When an Al atom (in C2H6Al; bonded to 2 C, and to 2 O and 2 Mg of the surface) of the adsorbed product of the step AlMe3 → AlMe2* + Me* on bare MgO (100) substrate (surface coverage 0.71 nm⁻²) is calculated with HSE06 ΔSCF on r2SCAN+rVV10 geometries (remark: not checked against measurements; the product may have lower forms), the core-level Al 2p3/2 binding-energy shift (relative to Al bonded to 3 C in gaseous AlMe3) is -2.01 eV. We ran HSE06 ΔSCF on r2SCAN+rVV10 geometries on a surface Al atom (bonded to 3 N, and to F of the adsorbate; 1.8 Å below the adsorbate-free surface's top heavy atom) beside reacted WF6 (split into F5H2NW (with NH2 from the slab, on N) and F (on Al)) on AlN(10-10) fully covered with Al-NH2 and N-H groups (one NH2 per top Al, one H per top N) (surface coverage 1.08 nm⁻²) (remark: its lab check passed, but had no case like this; other products may be lower) and found that its core-level Al 2p3/2 binding-energy shift (relative to the substrate's own line) is 0.36 eV. We ran PBEsol ΔSCF on r2SCAN+rVV10 geometries on an Al atom (in C4H10AlO; bonded to O and C, and to Ge of the surface) of reacted AlMe2(OiPr) (split into C4H10AlO (on Ge and Si) and CH3 (on Si)) on bare Si0.5Ge0.5(100), with buckled dimers (p(2×2)) (coverage 0.82 per nm²) (remark: not checked against measurements; one random arrangement of the alloy; other products may be lower) and found that its core-level Al 2p3/2 binding-energy shift (relative to Al bonded to O and 2 C in gaseous AlMe2(OiPr)) is -0.46 eV. We ran PBEsol ΔSCF on r2SCAN+rVV10 geometries on a surface Al atom (bonded to 6 Ru and 2 Al, and to C and Pt of the adsorbate; 0.2 Å above the adsorbate-free surface's top heavy atom) beside intact adsorbed Pt(MeCp)Me3 on bare RuAl(110) (coverage 1.00 per nm²) (remark: its lab check passed, but had no case like this; partly dissociated, with a bond stretched by over 18%; at best metastable, as a reacted form is lower) and found that its core-level Al 2p3/2 binding-energy shift (relative to the substrate's own line) is 0.83 eV.